Computed values

We ran r2SCAN on boron at the coincidence-lattice interface of iridium (111) with the nitrogen-terminated (0001) face of WC-type TaN (areal solute density 1/1.02 nm⁻², commensurate 16:13 surface cells, θ = 13.9°, ε(TaN) = 2.7%, 2.7%) (remark: not checked against measurements; an idealized interface, with no sites tried inside the TaN; the fracture surfaces are metastable) and found that its free-surface segregation energy from an interstitial site in bulk Ir (negative if bound) (solute on the TaN fracture surface) is -2.16 eV.